When the (114) facet of CaCo2Pt10Sn3 [P4/mmm] is calculated with RPBE, the adsorption energy of H by RPBE is -0.58 eV, the adsorption energy of OH by RPBE is -0.04 eV and the adsorption energy of H less that of OH by RPBE is -0.54 eV.
When the (101) surface of Ba2PdPb [P21/m] is calculated with PBEsol, the surface energy is 0.48 J/m².
When Sr4GeS2 [I41/amd] is calculated with r2SCAN, the net moment is 0.00 μB per atom.
We ran r2SCAN on the (20-21) facet of Sc2InSe [P63/mmc] and found that its surface energy is 0.84 J/m².
When Bi8W7Se6S20 [P3] is calculated with r²SCAN+rVV10, the density is 6.87 g/cm³, the energy above competing phases is 35 meV/atom and the cohesive energy is 4.46 eV/atom.
When the (310) facet of Ca2MgTe3 [Cmc21] is calculated with r²SCAN+rVV10, the surface energy is 0.59 J/m².
When Bi26ThSe19S3 [R3] is calculated with vdW-DF-cx, the energy of formation is -0.34 eV per atom.
We ran r²SCAN+rVV10 on ZnBe3Se4 [I-42m] and found that its calculated band gap is 3.08 eV.
When AgTiNbO5 [P21/m] is calculated with r2SCAN, the energy of formation is -2.53 eV per atom.
We ran r2SCAN on the (210) surface of Sc2Os [Pnma] and found that its surface energy is 1.43 J/m².
When BTe [P63/mmc] is calculated with r²SCAN+rVV10, the volume is 20.9 Å³ per atom.
When Na7Be8MnSiO4(AsO4)7 [C2] is calculated with r2SCAN, the energy above competing phases is 16 meV/atom.
When KSiON [Cmce] is calculated with r2SCAN, the net moment is 0.00 μB per atom.
When Mg2Cd2Te3Se [C2] is calculated with an optimally tuned hybrid with spin-orbit coupling, the calculated band gap is 2.78 eV.
When SrHf20Se12 [R-3m] is calculated with r2SCAN, the calculated band gap is 0.00 eV.
We ran r2SCAN on Ti2Ge [P63/mmc] and found that its net moment is 0.00 μB per atom.
We ran r2SCAN on Sc2WC2Br [P63/mmc] and found that its energy of formation is -0.81 eV per atom.
We ran the RPA on parting layers (on PBEsol's orbitals, with r²SCAN+rVV10's spacing and relaxation) on AlSbO3 [R-3] and found that its exfoliation energy by the RPA is 8.7 meV/Å².
We ran HSE06 on CuGa2O2(AsO4) [C2/c] and found that its net moment is 0.00 μB per atom.
When MgCd11Zn11BeO24 [P1] is calculated with B3LYP, the density is 5.82 g/cm³ and the energy above competing phases is 60 meV/atom.
When H_{i} in Co2NiBe3 [P-3m1] is calculated with r2SCAN, the binding energy of one added H atom is -0.28 eV, the volume that one added H atom takes up is 2.5 Å³ and the change of the cell's net moment with one H atom added is 0.09 μB.
We ran r2SCAN on SmNiSn [Pnma] and found that its shear modulus is 41 GPa and its Young's modulus is 106 GPa.
When the (0001) facet of BiNiPd2Te3 [P3m1] is calculated with RPBE, the adsorption energy of O by RPBE is 1.76 eV, the adsorption energy of OH by RPBE is 1.10 eV and the adsorption energy of O less that of OH by RPBE is 0.65 eV.
When Ag2Nb13S24 [P3m1] is calculated with r2SCAN, the net moment is 0.00 μB per atom.